First-principles data

## Co2Gd2GeSi5 [Amm2, no. 38]
GGA-PBEsol results
GdCoSi3–GdCoGe3 mixing energy (I4mm endmembers as reference): -0.297 meV per atom
isotropic Poisson ratio (VRH): 0.254
v_L (polycrystal): 5.784 km/s
polycrystalline shear wave velocity: 3.320 km/s
Debye temperature Θ_D from the average sound velocity: 438.9 K